r2SCAN shifted to the HSE06 gap gives CoAuS2 (P2/c) a long-wavelength limit of the optical refractive index n∞ of 3.92, an optical permittivity ε_opt of 15.4, an index of refraction at 589 nm of 4.66, a long-wavelength birefringence of 0.807, a birefringence Δn at 589 nm of 0.476 and a direct-transition absorption onset at α = 1 × 10⁴ cm⁻¹ of 0.78 eV. r²SCAN predicts that BaPdSn6 (P4/mmm) has a plasma energy of 4.24 eV, a root-mean-square Fermi velocity of 5.81 ×10⁵ m/s, a λ × ρ0 of 17.9 ×10⁻¹⁶ Ω m², a plasma frequency along the direction where it is lowest of 4.19 eV, a largest principal plasma frequency of 4.33 eV and a ρ0λ along the best axis of 15.4 ×10⁻¹⁶ Ω m². r²SCAN gives Sr₂PdAu₃Al₄ (P4̄m2, tetragonal) an interband contribution to ε2 at 3 eV of 6.2 and an interband contribution to ε2 at 5 eV of 5.2. r²SCAN predicts that Ti2NbCu (P4/mmm) has a shortest Ti–Cu bond length of 2.72 Å and a shortest Ti–Nb bond length of 2.77 Å.